First-principles data

WSiO5 (P4/n, no. 85) by r2SCAN → V/N 12.0 Å³ per atom
AgMg2GaTe4 (I-42m), V on Ga's site by r2SCAN+rVV10, against HSE06's band edges → donor ionization energy ΔED from the conduction band edge 1.96 eV, EA − EV 1.70 eV, deepest defect level measured from the nearest band edge 0.48 eV
GaAlN2 (Pmc21) by r2SCAN → magnetic moment per atom 0.00 μ_B/atom
ZnAlON (Pmc21, no. 26) by HSE06 → computed band gap Eg 3.43 eV
MgInCrO4 (Imma, no. 74) by r2SCAN → largest local moment 2.45 μB, saturation magnetisation μ_0M_s 0.00 T, energy of the lowest non-ferromagnetic order relative to the ferromagnetic state -11 meV per magnetic atom
Sr3WO6 (P21/c) by r2SCAN+rVV10 → modulus of rigidity 55 GPa, Young's modulus (Y) 143 GPa
barium metasilicate (BaSiO3) (R-3m, no. 166), start: r²SCAN by GW (G0W0 from r2SCAN) → computed band gap Eg 6.37 eV
CrAu7(111) surface (Fm-3m, no. 225) by r2SCAN (remark: on the CrAu3 side of (111), C next to Cr, H to Au and Cr) → final-state energy for CH4 dissociation onto adjacent sites (r2SCAN) 1.05 eV
Y3C2(0001) surface (P-3m1, no. 164) by vdW-DF3-opt2 → surface energy σ 0.61 J m⁻²
Mn6Fe7 (Cm, no. 8) by r2SCAN → heat of formation 0.29 eV per atom
LiPd6Pt(110) surface (Fm-3m, no. 225) by r2SCAN → WF 4.65 eV
barium bismuth tantalate (BaBi2Ta2O9) (I4/mmm, no. 139) by r2SCAN → theoretical density 9.18 g/cm^3, energy relative to competing phases 17 meV per atom, cohesive energy 5.99 eV per atom